Calculated properties

Formula & Space group & Functional & Result \\
\hline
Zr$_2$VSi$_2$ & No. 127 & r²SCAN & G-modulus 99.2 GPa; E-modulus 242 GPa; Poisson ratio 0.22; crystallographic density D$_x$ 5.62 g/cm³; bulk modulus B 144 GPa; universal elastic anisotropy index 0.44 \\
LaNi2Ir & R-3m & r²SCAN & mean atomic volume 18 A^3/atom \\
K$_4$CoP$_2$S$_8$ & No. 2 & r2SCAN+rVV10 shifted to the HSE06 gap & static refractive index n(0) 1.97; optical permittivity ε$_{opt}$ 3.88; refractive index at 589 nm 2.02; optical anisotropy Δn in the long-wavelength limit 0.165; birefringence Δn at 589 nm 0.187; V-number 24 \\
LaPdAu & No. 189 & r²SCAN & DOS(E$_F$) 0.46 per eV per atom \\